C18H8N4O2 (C2/m), at 2 GPa by DD-r²SCANH → calculated lowest direct bandgap 3.572 eV
Mo3SSe5 (#8) by GFN1-xTB (tight binding) → calculated lowest direct bandgap 1.503 eV